First-principles data

| Formula | Theory | Result |
|---|---|---|
| βII-Li$_{3}$VO$_{4}$ | r2SCAN+U | density 2.69 g/cm³; energy above competing phases -152 meV/atom |
| alpha-TiNBr | derived from G0W0 with the Wannier-Mott model (from r2SCAN) | theoretical mismatch between the optical gap and 3.1 eV 1.65 eV |